{"compound": "Ge", "system": "point defect C_Ge, charge state q = 0", "method": "DFT-PBEsol", "radial distance R of the 4 nearest Ge atoms from C [angstrom]": 2.12}
{"compound": "H-transfer step from adsorbed CHCHCHCCCHO to the Rh(211) surface, CHCHCHCCCHO* → CCHCHCCCHO* + H*", "method": "r2SCAN+rVV10//rev-vdW-DF2", "remark": "the same calculation in rev-vdW-DF2 missed its lab check; the slab's lower magnetic state isn't used", "E_TS − E_IS, with the adsorbed reactant as initial state [eV]": 0.34}
{"compound": "α-cristobalite SiO2(101) with 4.9 single silanols per nm²", "system": "reaction O-GaMe2* + O3 → O-GaMe(CH2-OOOH)* (oxidant's insertion; following O-H* + GaMe3 → O-GaMe2* + CH4; the grafted Ga is bonded to one O and one OH of the surface), 1.63 nm² cell", "method": "transition-state theory on ωB97M-V//r2SCAN+rVV10", "remark": "not checked against measurements; one determinant describes ozone poorly", "log10(rate/s⁻¹) per free site from the gas at 1 Torr, 100 °C": -6.1, "log10(rate/s⁻¹) per free site from the gas at 1 Torr, 200 °C": -4.4, "log10(rate/s⁻¹) per free site from the gas at 1 Torr, 300 °C": -3.3, "log10(rate/s⁻¹) per free site from the gas at 1 Torr, 400 °C": -2.5}
{"compound": "the reaction CH3O* → HCHO* + H* on Mo/Si-terminated tetragonal MoSi2(110)", "method": "harmonic transition-state theory on r2SCAN+rVV10//rev-vdW-DF2", "remark": "the same calculation in rev-vdW-DF2 missed its lab check on barriers", "log10(k_f/s⁻¹) at 200 °C": 1.8, "log10(k_f/s⁻¹) at 300 °C": 3.5, "log10(k_f/s⁻¹) at 400 °C": 4.7, "log10 of the site-normalized backward rate constant in s⁻¹ at unit coverages, 300 °C": 2.4}
{"compound": "fluorinated silicate glass (SiOF) containing 7 at.% F (Si36F8O68 cell)", "system": "one Ne atom, single-cell bottleneck, center-to-nearest-atom distance 2.44 Å in the pristine glass, closest approach 2.61 Å between Ne and F", "method": "r2SCAN on r2SCAN+rVV10 geometries", "remark": "not checked against measurements; the glass is a bond-switching model; the top is approximate, as no saddle converged", "bottleneck energy of the easiest permeation path through the glass, relative to the permeant in vacuum [eV]": 0.06, "overall diffusion barrier along the optimal minimum-energy path (MEP) through the glass, referenced to the lowest-energy site [eV]": 0.13}
{"compound": "the reaction Pt(CH2CHCH2)* + H* → Pt* + CH3CHCH2* on Si-terminated PtSi(011) (axes b < a < c)", "method": "RPBE//rev-vdW-DF2", "remark": "the saddle is mainly another motion than the bond's breaking", "activation barrier from reactants adsorbed at infinite separation [eV]": 1.53}
{"compound": "a-In–Ga–Zn–O with cation ratio In:Ga:Zn = 1:3:2", "system": "O atom (bonded to 1 In, 1 Ga and 2 Zn; 3.32 Å from the defect) at an O vacancy (charge +2; the missing O was bonded to 1 In, 1 Ga and 1 Zn; nearest metals In at 2.4 Å, Zn at 2.4 Å, Ga at 3.2 Å, Ga at 3.3 Å and In at 3.4 Å)", "method": "DFT-r2SCAN", "remark": "not checked against measurements; a learned potential made the glass; includes a lasting rearrangement of the glass; without the cell's charged background, about 0.2 eV higher per unit of positive charge; with the core hole its sign may differ", "O 1s binding energy shift without final-state effects, relative to the O average in the defect-free film [eV]": 0.37, "O 1s binding energy shift without final-state effects, relative to the same atom in the absence of the defect [eV]": 0.30}
{"compound": "Ru(CH2CHCH2) adsorbed on Ru(0001)", "method": "optB88-vdW//rev-vdW-DF2", "remark": "the same calculation in rev-vdW-DF2 missed its lab check", "formation energy, ΔE_form, using solid Ru, CH4 gas and H2 gas as references [eV]": 2.94}